Calculated properties

CH3C(CH)CH2 adsorbed on Al/Cu-terminated θ-CuAl2(101); optB88-vdW//rev-vdW-DF2 (remark: the same calculation in rev-vdW-DF2 missed its lab check); ΔE_form (ref. CH4(g) and H2(g)) 3.41 eV
CH3CHI adsorbed on the MeCp-precovered Ir(111) surface (1.9 MeCp/nm²), lateral cell area: 1.61 nm²; RPBE//rev-vdW-DF2 (remark: the same calculation in rev-vdW-DF2 missed its lab check on clean surfaces); formation energy relative to CH4(g), HI(g) and H2(g) 2.32 eV
cyclo-C(CHCH)CH(O)CHCHCH adsorbed on Rh(100); r2SCAN+rVV10//rev-vdW-DF2 (remark: the same calculation in rev-vdW-DF2 missed its lab check); formation energy relative to CH4(g), H2O(g) and H2(g) 6.86 eV
near-interface V_C for SiO2 on polar-face 4H-SiC (model 3), 3.2 Å into the 4H-SiC from interface 2, the C face, (000-1), of 4H-SiC against SiO2, at a site bonded to 4 Si, Fermi level at the VBM of 4H-SiC, against graphite; r²SCAN (remark: one site in one model; a nearby site is lower; a lower state of another sort isn't counted; not checked against measurements); formation energy of the defect with charge q = +1 3.42 eV
HCO on Ru(0001) with 1.3 dmpd nm⁻² preadsorbed, 1.59 nm² cell, dmpd: 2,4-dimethylpentadienyl; optB88-vdW//rev-vdW-DF2 (remark: the same calculation in rev-vdW-DF2 missed its lab check on clean surfaces; an adsorbed state may be short-lived); formation energy relative to CH4(g), H2O(g) and H2(g) 1.01 eV
CH3O on (CH3)3CN/Mo(321) at a precoverage of 3.0 (CH3)3CN/nm², lateral cell area: 1.67 nm²; RPBE//rev-vdW-DF2 (remark: the same calculation in rev-vdW-DF2 missed its lab check on clean surfaces; the layer has a lower arrangement that the search missed; the search may have missed a lower arrangement of the layer); formation energy relative to CH4(g), H2O(g) and H2(g) 0.44 eV